DFT results

- film of Ru$_2$Si(100) on CaGeN$_2$(110), fit 2: r2SCAN+rVV10 shortest nearest-neighbour distance across the interface 1.88 Å
- tetragonal BaTiO$_3$(110) grown on Ba$_3$V$_2$O$_8$(01$\bar{1}$2): r2SCAN+rVV10 with HSE06 band edges valence band offset of BaTiO$_3$ with respect to Ba$_3$V$_2$O$_8$ 0.413 eV, conduction band offset of BaTiO$_3$ with respect to Ba$_3$V$_2$O$_8$ -1.64 eV
- film of Bi$_2$Se$_3$O$_{10}$(100) on CuInSe$_2$(101): r2SCAN+rVV10 work of separation (WoS) 0.310 J m-2, shortest nearest-neighbour distance across the interface 2.30 Å, interface dipole (ID) -0.290 eV
- film of cubic ZnS(110) on ZnAl$_2$Se$_4$(100): r2SCAN+rVV10 work of separation (WoS) 0.220 J m-2, shortest nearest-neighbour distance across the interface 2.39 Å, interface dipole (ID) -0.589 eV